Computed values

Formula, Symmetry, System, Method, Remark, Magnetic moment per atom [μ_B/atom]
ScMnCo2C, P4/mmm, -, SCAN+rVV10, -, 0.55
YFeB (100), P4/nmm, slab thickness = 3.5 Å, DFT-PBEsol, -, 0.08
BaAg2VS4 (010), I222, slab thickness = 7.0 Å, EV93, -, 0.12
NpIr2Si2, P4/nmm, -, DFT-PBEsol, not the ground state, 0.69
Pd2Ni, C2/m, -, DFT-PBEsol, -, 0.48
MnCoPtGa (110), F-43m, slab thickness = 4.2 Å, DFT-HSE06, -, 1.53
Ti4TaCo5 (101), P4/mmm, slab thickness = 11.4 Å, DFT-PBEsol, -, 0.25
GdScSi (100), I4/mmm, slab thickness = 4.2 Å, PBEsol+SOC, -, 2.63
SrCuMnTe3 (010), P21/m, slab thickness = 4.1 Å, DFT-HSE06, -, 0.67
Pt3Ni, Pmmm, "(110) surface, 4.4 Å film", EV93, -, 0.47
SrMn2SiGe, Cmcm, -, optB86b-vdW, doubtful: the result may owe much to the strain of another method's geometry, 1.24
FePd3 (11-20), R-3m, slab thickness = 4.1 Å, DFT-HSE06, "doubtful: the cells may be in different spin or electronic states, so their differences needn't come from the stated change", 1.12
Mn6Ge2P (10-10), P-62m, slab thickness = 16.4 Å, DFT-HSE06, -, 2.29
Ti5Fe4Rh (110), P4/mmm, slab thickness = 4.2 Å, DFT-r2SCAN, doubtful, 0.25
MgGaVS3Se, Cm, -, DFT-PBEsol, -, 0.29
Sc3FeRu2Si3, Amm2, -, r2SCAN+SOC, -, 0.05